orthorhombic YTh2Fe (space group Cmcm, orthorhombic)
functional: DFT (LDA)
E_f: -0.1 eV atom⁻¹

Na4CuO4 (space group P-1)
functional: DFT (r2SCAN)
largest atom-resolved magnetic moment: 1.04 Bohr magnetons
spontaneous magnetization: 0.00 T
energy advantage of parallel spin alignment over the best alternative arrangement: -9 meV per magnetic atom

orthorhombic Bi2S2BrCl (space group Pmm2, orthorhombic)
functional: vdW-DF3-opt2
E_f: -0.6 eV atom⁻¹

tetragonal CsFe2P2 (space group I4/mmm, tetragonal)
functional: DFT (r2SCAN)
V/N: 22 Å³ per atom

NbGaAl2 (space group I4/mmm)
functional: DFT (r2SCAN)
crystal density: 5.70 g/cm3
energy relative to the most stable decomposition products: -12 meV/atom
cohesive energy (E_coh): 4.58 eV atom⁻¹
Fermi-level density of states: 0.09 per eV per atom

NaBaBi (space group F-43m)
functional: hybrid DFT (HSE06)
theoretical lowest direct bandgap: 1.66 eV

LuCu3BeS4 (space group Pc)
functional: hybrid DFT (HSE06)
theoretical lowest direct bandgap: 2.67 eV
crystal density: 5.38 g/cm3
energy relative to the most stable decomposition products: 86 meV/atom

tetragonal K5Mn6Sb4As2 (space group I4/mmm, tetragonal)
functional: DFT (PBE)
E_f: -0.2 eV atom⁻¹

rhombohedral Pb(OH)3 (space group R3, rhombohedral)
functional: r2SCAN+rVV10
theoretical lowest direct bandgap: 2.72 eV

monoclinic KNaCoO3 (space group Cc, monoclinic)
functional: r2SCAN+rVV10
E_f: -1.5 eV atom⁻¹

anti-K2NiF4-type Ca4P2O
functional: DFT (PBE)
V/N: 22 Å³ per atom

tetragonal NaTe (space group P42/mnm, tetragonal)
functional: r2SCAN+rVV10
bulk modulus: 16 GPa